DFT results

r2SCAN with HSE06 band edges run on Sr2Hf3O8 (No. 12), La atom occupying a Sr lattice site (remark: further charges may be stable) finished: unpaired electrons (charge +1) = 0.00, unpaired electrons (charge 0) = 1
r2SCAN with HSE06 band edges run on BaSi2O2N2 (Pbcn), Al on Si's site (remark: further charges may be stable) finished: unpaired electrons (charge 0) = 1, unpaired electrons (charge -1) = 0.00
r2SCAN with HSE06 band edges run on zinc-blende GeSi (F-43m), Fe on Si's site (remark: further charges may be stable) finished: unpaired electrons (charge 0) = 4, unpaired electrons (charge -1) = 3
r2SCAN with HSE06 band edges run on anatase (TiO2), Ru at an interstitial site (remark: further charges may be stable) finished: unpaired electrons (charge +4) = 2, unpaired electrons (charge +3) = 1, unpaired electrons (charge +2) = 0.00, unpaired electrons (charge 0) = 0.00
r2SCAN with HSE06 band edges run on K2TiO3 (No. 63), Cr atom occupying a Ti lattice site finished: unpaired electrons (charge +2) = 0.00, unpaired electrons (charge +1) = 1, unpaired electrons (charge 0) = 2, unpaired electrons (charge -1) = 3
r2SCAN with HSE06 band edges run on Li2Mg2P3O9N (No. 198), N vacancy finished: unpaired electrons (charge +3) = 0.00, unpaired electrons (charge +1) = 0.00, unpaired electrons (charge 0) = 1, unpaired electrons (charge -1) = 0.00, unpaired electrons (charge -2) = 1, unpaired electrons (charge -3) = 0.00
r2SCAN+rVV10 with HSE06 band edges run on NiAs-type MgTe, N atom occupying a Te lattice site (remark: further charges may be stable) finished: unpaired electrons (charge 0) = 1, unpaired electrons (charge -1) = 0.00
r2SCAN+rVV10 with HSE06 band edges run on C8H8Cu2N8 (No. 14), O atom occupying a N lattice site, Wyck. 4e, frac. coords [0.06, 0.2, 0.72] finished: unpaired electrons (charge +1) = 0.00, unpaired electrons (charge 0) = 1, unpaired electrons (charge -1) = 0.00
r2SCAN with HSE06 band edges run on BaAgSF (No. 129), Ba on the Ag site (remark: further charges may be stable) finished: unpaired electrons (charge +1) = 0.00, unpaired electrons (charge 0) = 1
r2SCAN with HSE06 band edges run on Ta4Co5As5 (No. 82), Ta vacancy finished: unpaired electrons (charge -1) = 4, unpaired electrons (charge -2) = 3, unpaired electrons (charge -3) = 2
r2SCAN+rVV10 with HSE06 band edges run on In7GaP8 (F-43m), P vacancy, site 16e at 0.88 0.88 0.88 finished: unpaired electrons (charge +1) = 0.00, unpaired electrons (charge 0) = 1, unpaired electrons (charge -1) = 0.00
r2SCAN with HSE06 band edges run on wurtzite-derived Mg2SbN3 (Cmc21), Sb vacancy finished: unpaired electrons (charge +3) = 0.00, unpaired electrons (charge +2) = 1, unpaired electrons (charge +1) = 0.00, unpaired electrons (charge -1) = 0.00